First-principles data

Formula & Symmetry & Case & Theory & Cell length a [Å] & Lattice parameter b [Å] & c [Å] & Average distance from the impurity site to the 12 nearest atoms [Å] & Change in average atomic volume [%] \\
\hline
orthorhombic Ti₅Al₁₁ & #25 & substitutional Zn impurity at the Al site (Zn_{Al}) (site 2 of 11), 9.09% Zn doping & DFT-r2SCAN & 2.852 & 4.599 & 19.57 & 2.816 & -0.626 \\